Calculated properties

| Crystal | Space group | Method | Result |
|---|---|---|---|
| C11H9ClCuN9 | P21/m | r²SCAN+rVV10 | stiffness coefficient c$_{46}$ -10.0 GPa |
| TiPd3Al | Cmcm | r2SCAN | stiffness coefficient c$_{11}$ 285 GPa; stiffness coefficient c$_{12}$ 147 GPa; stiffness coefficient c$_{13}$ 87.4 GPa; stiffness coefficient c$_{22}$ 226 GPa; stiffness coefficient c$_{23}$ 154 GPa; stiffness coefficient c$_{33}$ 282 GPa |